First-principles data

Nb1 Sb4 V1 [Cm, #8], double counting: fixed, bands: pbesol, kelvin: 600 / PBEsol+DMFT at 600 K with a fixed double counting / magnetic-ion share of the DMFT DOS at the gap edge where that share is smaller (0 if gapless or if a wide band sets the gap) 0.00 %
Co7 Pt1 [Fm-3m, #225], double counting: fixed, bands: r2scan, kelvin: 600 / r2SCAN+DMFT at 600 K with a fixed double counting / magnetic-ion share of the DMFT DOS at the gap edge where that share is smaller (0 if gapless or if a wide band sets the gap) 0.00 %